Computed values

methylated amorphous SiO2 (a model of SiOCH), with 2.8 Si-CH3 and 1.4 OH per nm², (diisopropylamino)silane adsorbed, 1.45 nm² cell, gas at 10 Pa / transition-state theory on r²SCAN+rVV10 (remark: not checked against measurements; one patch of a glass that a learned potential made; the slab may have a lower form) / log10 θ_mol,eq (fractional, non-reactive) at 250 °C -8.1